Formula	Case	Method	Adsorption-induced deformation energy of the surface [eV]	ΔE_def of the adsorbate [eV]	E_int between the deformed adsorbate and surface [eV]	ΔEc,nl on adsorption (nonlocal dispersion term) [eV]
SiMe2Cl2 adsorbed on Si(100)-(2×1), with one OH and one H on each dimer, and every OH on the same side of the row	coverage 0.85 per nm², intact	r2SCAN+rVV10	0.08	0.01	-0.53	-0.26